Simulation summary

cobalt scandium ruthenium oxide (CoSc₂RuO₆) [No. 146], double counting: following, kelvin: 600 / PBEsol+DMFT at 600 K, paramagnetic / DMFT band gap in the paramagnetic phase 0.8 eV / largest dynamically screened local magnetic moment along a single axis in the paramagnetic phase (DMFT) 2.9 μB / largest equal-time local moment along one axis in DMFT 2.88 μB
MnNi3H [P63/mmc] / DFT (r2SCAN) / cell volume per atom 9.4 Å³ per atom